## BiS2 (110) [C2/m]/GeS (100) [Pnma] heterostructure
r2SCAN+rVV10 with HSE06 band edges results
valence band offset ΔEv (positive if lower in GeS): -0.312 eV
conduction band offset ΔEc (positive if lower in GeS): -0.575 eV

## NaMgAs (101) [P4/nmm]/TeO2 (100) [P41212] heterostructure
r2SCAN+rVV10 with HSE06 band edges results
valence band offset ΔEv (positive if lower in TeO2): 2.24 eV
conduction band offset ΔEc (positive if lower in TeO2): -0.129 eV